First-principles data

the gas-phase dissociative electron attachment e⁻ + La(OMe)2 → La(OMe) + OCH3⁻ by ωB97M-V//ωB97X-D3(BJ) (remark: not checked against measurements) => 0 K thermochemical threshold energy 3.07 eV
orthorhombic lutetium palladium germanide (LuPd₂Ge) in Pnma, axes c < b < a by r2SCAN => a-axis lattice constant 7.206 Å, b-axis lattice constant 7.089 Å, lattice parameter c 5.510 Å
gas-phase reaction MoF5I → MoF5 + I by a collision-limit estimate on r2SCAN-D4//PBE0-D3(BJ) (remark: not checked against measurements) => common logarithm of an upper bound on the high-pressure-limit rate constant in s⁻¹ at 200 °C 5.5, common logarithm of an upper bound on the high-pressure-limit rate constant in s⁻¹ at 300 °C 7.5, common logarithm of an upper bound on the high-pressure-limit rate constant in s⁻¹ at 400 °C 9.0
reaction PhEt* + O* → cyclo[C(CHCH3)CHCHCHCHCH]* + OH* on Mo(321), PhEt: ethylbenzene by RPBE//rev-vdW-DF2 (remark: not checked against measurements) => reaction energy with each species adsorbed separately -0.14 eV